With HSE06, we obtain for the (001) surface of Pt2Cu (I4/mmm) (11.2 Å film) a computed bandgap energy of 0.00 eV.
With HSE06, we obtain for a (010)-cut slab of Ag5Cu (~8 Å thick ({11-20} of the parent hexagonal lattice), outermost Ag replaced by Zn) a computed bandgap energy of 0.00 eV.